Calculated properties

1. an α-In2Se3-type monolayer of Ga2S3, at -1% biaxial strain, relaxed from a polar start, fourfold metal below and sixfold above: r²SCAN+rVV10 (remark: not checked against measurements) valence band edge relative to the vacuum level above the top surface (at 0.27 of the distance from Γ to M) -7.089 eV, M-valley conduction band edge Ec relative to the vacuum level on the upper side -4.949 eV
2. WSe₂ (3 layers, stacking AbA/BaB/AbA), stacking order: bottom → top, anions: uppercase: r²SCAN+rVV10 (remark: not checked against measurements) VBM at Γ relative to the vacuum level above -5.126 eV, VBM weight on layer 1 from the bottom 21 %, VBM weight on layer 2 from the bottom 58 %, VBM weight on layer 3 from the bottom 21 %, conduction band edge Ec at 0.53 of the Γ–K distance from the zone center, relative to the vacuum level on the upper side -3.791 eV, layer-resolved CBM weight (layer 1, numbered bottom to top) 25 %
3. stack of α-In2Se3 (fourfold side down), α-In2Se3 (fourfold side up) and α-In2Se3 (fourfold side down) (bottom to top) in AbBcA BaCcB CaAbC stacking, stacking order: bottom → top, anions: uppercase: optB86b-vdW (remark: not checked against measurements) valence band maximum with respect to the top-surface vacuum level -6.383 eV, conduction-band minimum (CBM) measured from the upper-surface vacuum level -5.998 eV
4. a 7-layer stack of MoSe2 in AbA BcB CaC AbA BcB CaC AbA stacking, sites lettered from the bottom, anions in capitals: optB86b-vdW (remark: not checked against measurements) valence band maximum with respect to the top-surface vacuum level -5.266 eV, conduction-band minimum (CBM) measured from the upper-surface vacuum level -4.482 eV
5. an antiparallel bilayer of ZrSe2 in AbC AcB stacking, under a vertical pressure of 1 GPa, sites lettered from the bottom, anions in capitals: r²SCAN+rVV10 (remark: not checked against measurements) VBM at Γ relative to the vacuum level above -5.924 eV, VBM weight on layer 1 from the bottom 74 %, VBM weight on layer 2 from the bottom 26 %, M-valley conduction band edge Ec relative to the vacuum level on the upper side -5.154 eV, layer-resolved CBM weight (layer 1, numbered bottom to top) 3 %, layer-resolved CBM weight (layer 2, numbered bottom to top) 97 %
6. WS₂ (4 ML, layer sequence AbA BcB CbC BcB), stacking order: bottom → top, anions: uppercase: rev-vdW-DF2 (remark: not checked against measurements) valence band maximum with respect to the top-surface vacuum level -5.397 eV, conduction-band minimum (CBM) measured from the upper-surface vacuum level -4.286 eV
7. antiparallel CdBr₂/InSe heterobilayer with AbbA CbA stacking (CdBr₂ on top), stacking notation starts at the bottom, capitals mark anions, common in-plane lattice imposed on the layers: rev-vdW-DF2 (remark: not checked against measurements) valence band maximum with respect to the top-surface vacuum level -6.075 eV, conduction-band minimum (CBM) measured from the upper-surface vacuum level -4.662 eV
8. a parallel bilayer of HfS2 on GaS in AbbA BcA stacking, sites lettered from the bottom, anions in capitals, strained to a common lattice: optB86b-vdW (remark: not checked against measurements) valence band maximum with respect to the top-surface vacuum level -6.307 eV, conduction-band minimum (CBM) measured from the upper-surface vacuum level -5.332 eV
9. a parallel bilayer of GaSe-type AlS on H-MoTe2 in AbA BccB stacking, sites lettered from the bottom, anions in capitals, strained to a common lattice: rev-vdW-DF2 with spin-orbit coupling (remark: not checked against measurements) valence-band maximum (VBM) at K vs. vacuum above the slab -4.937 eV, VBM weight on layer 1 from the bottom 100 %, VBM weight on layer 2 from the bottom 0.00 %, M-valley conduction band edge Ec relative to the vacuum level on the upper side -4.341 eV, layer-resolved CBM weight (layer 1, numbered bottom to top) 3 %, layer-resolved CBM weight (layer 2, numbered bottom to top) 97 %
10. 5-layer stack of BN in Ab Bc Ab Bc Ab stacking, stacking order: bottom → top, anions: uppercase: r²SCAN+rVV10 (remark: not checked against measurements) valence-band maximum (VBM) at K vs. vacuum above the slab -6.091 eV, VBM weight on layer 1 from the bottom 48 %, VBM weight on layer 2 from the bottom 0.00 %, VBM weight on layer 3 from the bottom 4 %, VBM weight on layer 4 from the bottom 0.00 %, VBM weight on layer 5 from the bottom 48 %
11. heterobilayer with HfS₂ on top of polar CuInP₂S₆, √3×√3-on-1×1 heterostructure, rotation angle θ = 30°, misfit strain in the polar layer, which is polarized toward the HfS₂ on its Cu-containing side: rev-vdW-DF2 with spin-orbit coupling (remark: not checked against measurements) valence band maximum relative to the vacuum above (at K in the supercell's folded zone) -6.142 eV, VBM weight on layer 1 from the bottom 100 %, VBM weight on layer 2 from the bottom 0.00 %, conduction band minimum relative to the vacuum above (at M in the supercell's folded zone) -5.355 eV, layer-resolved CBM weight (layer 1, numbered bottom to top) 2 %, layer-resolved CBM weight (layer 2, numbered bottom to top) 98 %
12. bilayer SnS₂ (antiparallel, AbC AcB stacking), under +4% biaxial strain, stacking listed bottom to top, anions in uppercase: HSE06 on r²SCAN+rVV10 geometries (remark: not checked against measurements) valence band edge vs. the vacuum level above the top surface (at 0.43 of the way along Γ→K) -7.438 eV, VBM weight on layer 1 from the bottom 49 %, VBM weight on layer 2 from the bottom 51 %, M-valley conduction band edge Ec relative to the vacuum level on the upper side -5.219 eV, layer-resolved CBM weight (layer 1, numbered bottom to top) 38 %, layer-resolved CBM weight (layer 2, numbered bottom to top) 62 %
13. stack of α-In2Se3-type In2S3 (fourfold side down), α-In2Se3-type In2S3 (fourfold side down) and α-In2Se3-type In2S3 (fourfold side up) (bottom to top) in AbBcA BaAcB AcBbA stacking, stacking order: bottom → top, anions: uppercase: rev-vdW-DF2 (remark: not checked against measurements; rough, as the gap is nearly or fully closed) valence band maximum with respect to the top-surface vacuum level -5.558 eV, conduction-band minimum (CBM) measured from the upper-surface vacuum level -5.647 eV
14. a parallel bilayer of H-WTe2 on H-MoTe2 in AbA BcB stacking, sites lettered from the bottom, anions in capitals, strained to a common lattice: HSE06 on r²SCAN+rVV10 geometries (remark: not checked against measurements) valence-band maximum (VBM) at K vs. vacuum above the slab -4.993 eV, VBM weight on layer 1 from the bottom 1 %, VBM weight on layer 2 from the bottom 99 %, conduction band minimum at K relative to the top vacuum level -3.717 eV, layer-resolved CBM weight (layer 1, numbered bottom to top) 100 %, layer-resolved CBM weight (layer 2, numbered bottom to top) 0.00 %
15. MoS₂ (bottom)/MoS₂ (middle)/WS₂ (top) in AbA CaC AbA registry, stacking notation starts at the bottom, capitals mark anions, common in-plane lattice imposed on the layers: DFT-LDA (remark: not checked against measurements) valence band maximum with respect to the top-surface vacuum level -5.472 eV, conduction-band minimum (CBM) measured from the upper-surface vacuum level -4.491 eV
16. single SnSe sheet adopting the SnS crystal structure, +2% armchair strain, transverse lattice parameter fixed, optimized from a polar starting geometry: DFT-LDA (remark: not checked against measurements) valence band maximum with respect to the top-surface vacuum level -4.386 eV, conduction-band minimum (CBM) measured from the upper-surface vacuum level -3.759 eV
17. an antiparallel bilayer of HfS2 in AbC AcB stacking, at -2% biaxial strain, sites lettered from the bottom, anions in capitals: rev-vdW-DF2 with spin-orbit coupling (remark: not checked against measurements) VBM at Γ relative to the vacuum level above -6.206 eV, VBM weight on layer 1 from the bottom 80 %, VBM weight on layer 2 from the bottom 20 %, M-valley conduction band edge Ec relative to the vacuum level on the upper side -5.440 eV, layer-resolved CBM weight (layer 1, numbered bottom to top) 2 %, layer-resolved CBM weight (layer 2, numbered bottom to top) 98 %
18. 4-layer stack of H-MoTe2 in AbA CaC AcA CaC stacking, stacking order: bottom → top, anions: uppercase: r²SCAN+rVV10 (remark: not checked against measurements) VBM at Γ relative to the vacuum level above -4.984 eV, VBM weight on layer 1 from the bottom 11 %, VBM weight on layer 2 from the bottom 41 %, VBM weight on layer 3 from the bottom 39 %, VBM weight on layer 4 from the bottom 9 %, conduction band edge Ec at 0.60 of the Γ–K distance from the zone center, relative to the vacuum level on the upper side -3.991 eV
19. bilayer InSe (parallel, AbbA BccB stacking), out-of-plane pressure of 0.5 GPa, stacking labeled bottom to top, anions in uppercase: rev-vdW-DF2 with spin-orbit coupling (remark: not checked against measurements) valence band edge vs. the vacuum level above the top surface (at 0.19 of the way along Γ→K) -5.784 eV, VBM weight on layer 1 from the bottom 50 %, VBM weight on layer 2 from the bottom 50 %, conduction band minimum at Γ relative to the top vacuum level -4.886 eV, layer-resolved CBM weight (layer 1, numbered bottom to top) 48 %, layer-resolved CBM weight (layer 2, numbered bottom to top) 52 %
20. vertical heterostructure of one ZrSe₂ monolayer on one polar α-In₂Se₃-type In₂S₃ monolayer, 1×1 on 1×1, polar layer lattice-matched by strain and polarized toward ZrSe₂, contact on its tetrahedral side: optB86b-vdW (remark: not checked against measurements) valence band maximum with respect to the top-surface vacuum level -5.507 eV, conduction-band minimum (CBM) measured from the upper-surface vacuum level -5.322 eV
21. single-layer SnSe₂ stacked on single-layer GaSe in the parallel AbbA BcA arrangement, stacking notation starts at the bottom, capitals mark anions, common in-plane lattice imposed on the layers: HSE06 on r²SCAN+rVV10 geometries (remark: not checked against measurements) valence band edge vs. the vacuum level above the top surface (at 0.21 of the way along Γ→K) -6.203 eV, VBM weight on layer 1 from the bottom 86 %, VBM weight on layer 2 from the bottom 14 %, M-valley conduction band edge Ec relative to the vacuum level on the upper side -5.018 eV, layer-resolved CBM weight (layer 1, numbered bottom to top) 3 %, layer-resolved CBM weight (layer 2, numbered bottom to top) 97 %
22. HfS₂ on ZrS₂ (antiparallel heterobilayer, AbC AcB stacking), stacking notation starts at the bottom, capitals mark anions, common in-plane lattice imposed on the layers: rev-vdW-DF2 with spin-orbit coupling (remark: not checked against measurements) VBM at Γ relative to the vacuum level above -6.434 eV, VBM weight on layer 1 from the bottom 67 %, VBM weight on layer 2 from the bottom 33 %, M-valley conduction band edge Ec relative to the vacuum level on the upper side -5.453 eV, layer-resolved CBM weight (layer 1, numbered bottom to top) 99 %, layer-resolved CBM weight (layer 2, numbered bottom to top) 1 %
23. monolayer H-MoTe2 on a polar monolayer of CuInP2S6, √3×√3 on 1×1 cells, rotated by 30°, the polar layer strained to fit, the polar layer's dipole away from H-MoTe2, which lies on its side without the Cu: HSE06 on r²SCAN+rVV10 geometries (remark: not checked against measurements) valence band maximum relative to the vacuum above (at Γ in the supercell's folded zone) -5.223 eV, VBM weight on layer 1 from the bottom 0.00 %, VBM weight on layer 2 from the bottom 100 %, CBM energy vs. upper vacuum level (supercell Γ point) -4.258 eV, layer-resolved CBM weight (layer 1, numbered bottom to top) 96 %, layer-resolved CBM weight (layer 2, numbered bottom to top) 4 %
24. bilayer of WSSe (S-W-Se from the bottom) in AbA CaC stacking, stacking order: bottom → top, anions: uppercase: HSE06 on r²SCAN+rVV10 geometries (remark: not checked against measurements) VBM at Γ relative to the vacuum level above -4.651 eV, VBM weight on layer 1 from the bottom 85 %, VBM weight on layer 2 from the bottom 15 %, conduction band minimum at K relative to the top vacuum level -3.260 eV, layer-resolved CBM weight (layer 1, numbered bottom to top) 0.00 %, layer-resolved CBM weight (layer 2, numbered bottom to top) 100 %